Compound	Space group	System	Functional	Remark	Result	measured
(201) Y₂BeB₂O₇ surface	P4̄2₁m, #113	-	DFT-r2SCAN	-	E_surf 1.2 J/m2	-
Sr₂ScO₂(BO₃)	Ima2, #46	-	HSEsol	-	net magnetization 0.0 Bohr magnetons per atom	-
PdPtGe	I4̄m2, #119	-	DFT-r2SCAN	-	E_form -0.5 eV/atom	-
K₃AgSe	Pnma, #62	-	r2SCAN+rVV10	-	mean atomic volume 42 Å³ per atom	-
(001) BaSr₃Hf₂O₇S surface	Cmmm, #65	-	DFT-r2SCAN	-	E_surf 0.6 J/m2	-
CsRh₄Ge₂As	P4/nmm, #129	-	DFT-r2SCAN	-	bulk modulus B 57 GPa	-
CsIr8Zn2Al4As2	P4/mmm	-	DFT-r2SCAN	-	area-averaged γ of the equilibrium crystal shape (ECS) 0.74 J/m2; relative area of the most exposed facet family in the Wulff construction 69 %; equilibrium crystal shape (ECS) flatness 4.64; elongation of the equilibrium crystal habit 1; degree of sphericity of the equilibrium crystal habit 0.64; formation energy at a particle size of 5 nm -0.485 eV/atom	-
KCu₁₅Zn₈Sn₈S₃₂	P4̄, #81	temperature: 300	DFT-r2SCAN	-	direction-averaged phonon thermal conductivity of the isotopically pure crystal at 300 K from the Boltzmann transport equation with r2SCAN 1.84 W/(m·K); Γ_4ph/Γ_total of heat-carrying phonons at 300 K (r2SCAN, BTE) 20.1 %; thermal-conductivity-weighted median phonon mean free path at 300 K from r2SCAN BTE calculations 23.4 nm	-
BaRuO₃	P6₃/mmc, #194	-	DFT-r2SCAN	-	D_calc 6.78 g/cc; formation energy with respect to competing phases 11 meV per atom; E_coh per atom 5.41 eV/atom; total DOS at the Fermi energy 0.25 per eV per atom	-
(101) Ag₈PbMg₁₆CdGa₆S₃₂ surface	P4̄2m, #111	-	DFT-r2SCAN	may be polar	E_surf 0.6 J/m2	-
Cs2Mo3O10	C2/c	-	an optimally tuned hybrid (PBE-based)	-	tuned fraction of short-range exact exchange 21.4 %; spread of the WF selected for tuning 1.04 Å²	-
Hf3TaC4	Pm-3m	(100) surface	DFT-r2SCAN	on the HfC side of (100), N next to Hf, H to C and Hf	DFT-r2SCAN reaction barrier for NH₃ dissociation starting from the free molecule and clean surface 0.00 eV; r2SCAN E_act for NH₃_ads dissociation 0.85 eV; DFT-r2SCAN transition-state energy for bond cleavage in NH₃ 0 eV	-
MoTe₅O₁₈	P2₁, #4	-	DFT-HSE06	-	calculated lowest direct bandgap 3.09 eV; calculated band gap with SOC 3.02 eV	-
(120) ordered CdTe₀.₇₅Se₀.₂₅ surface	Pmn2₁, #31	-	DFT-r2SCAN	-	E_surf 0.2 J/m2	-
Cs2Ni9In7Sb4	R-3m	-	r2SCAN+rVV10	-	shear elastic modulus 25 GPa; tensile modulus 64 GPa	-
hexagonal elpasolite Cs₂NaCrF₆	-	-	r2SCAN+U	-	E_form -3.1 eV/atom	-
ScIn₃O₆	Ia3̄, #206	-	DFT-HSE06	-	calculated lowest direct bandgap 3.60 eV; calculated band gap with SOC 3.49 eV	-
Ni4As3P2	P-6m2	(10-15) surface, no spin	DFT-r2SCAN	-	E_surf 1.0 J/m2	-
In₄Al₄SbAs₇	P222₁, #17	-	DFT-HSE06	-	calculated band gap 1.3 eV	-
WC-type CrC	-	-	DFT-r2SCAN	-	mean atomic volume 8 Å³ per atom	-
Zr3ZnO	Cmcm	-	DFT-r2SCAN	-	E_form -1.3 eV/atom	-
Sc₃Co₄Al	I4/mmm, #139	-	DFT-r2SCAN	-	maximum local magnetic moment 1.10 μB; μ0M 0.00 T; magnitude of the spin polarization at the Fermi level 0.00 %; magnetic energy difference ΔE = E_other − EFM (lowest-energy other order) -64 meV per magnetic atom	-
Pb2O3	R-3	-	DFT-HSE06	-	E_form -0.9 eV/atom	Pb2O3 (P21/c): formation enthalpy = -491.7 kJ/mol (298 K)
(100) MgZnSn₂As₄ surface	I4̄, #82	-	r2SCAN+rVV10	-	E_surf 0.9 J/m2	-
Zn2SnGeAs4	I-4	(101) surface	DFT-r2SCAN	-	E_surf 0.7 J/m2	-
ZrNb₃N₄	Pm3̄m, #221	-	DFT-r2SCAN	-	D_calc 8.00 g/cc; formation energy with respect to competing phases 185 meV per atom; E_coh per atom 6.82 eV/atom; total DOS at the Fermi energy 0.45 per eV per atom	-
La₃Ga₅GeO₁₄	P321, #150	-	G0W0@r2SCAN (with r2SCAN's spin-orbit coupling added)	-	smallest direct bandgap in single-shot GW (G₀W₀) with spin–orbit effects 5.85 eV; lowest direct bandgap relative to the fundamental bandgap (one-shot GW with spin-orbit interaction) 0.01 eV	-
Pd5AuSn2	Cmmm	(221) surface	DFT-r2SCAN	-	adsorption energy E_ads of H at the r2SCAN level -0.62 eV; adsorption energy E_ads of S at the r2SCAN level -0.77 eV; E_ads(H) − E_ads(S) (r2SCAN) 0.15 eV	-
TiGeF₆	R3, #146	-	DFT-r2SCAN	-	bulk modulus B 11 GPa	-
CaMgTe₂	R3̄m, #166	-	DFT-r2SCAN	-	net magnetization 0.0 Bohr magnetons per atom	-
GaAlSe3	Cc	-	r2SCAN+rVV10	-	D_calc 4.47 g/cc; formation energy with respect to competing phases 7 meV per atom; E_coh per atom 3.81 eV/atom	-
Y₃Ge₄	Cmcm, #63	-	DFT-r2SCAN	-	shear elastic modulus 54 GPa; tensile modulus 133 GPa	-